Simulation summary

Compound, Symmetry, Functional, Remark, Result
NASICON Nb2O12P3, -, r²SCAN+rVV10, with most of the surface rearranged, Wulff-averaged surface energy 0.86 J m⁻²; proportion of the equilibrium particle surface occupied by the dominant facet type 38 %; ECS flatness 1.106; elongation of the equilibrium crystal habit 1; sphericity Ψ of the equilibrium particle shape 0.97; 5 nm particle formation energy -2.521 eV per atom
Ti4MoCo, Cmmm, GGA-PBEsol, -, Wulff-averaged surface energy 2.139 J m⁻²; ECS flatness 1.15; elongation of the equilibrium crystal habit 1.02; sphericity Ψ of the equilibrium particle shape 0.95; 5 nm particle formation energy 0.086 eV per atom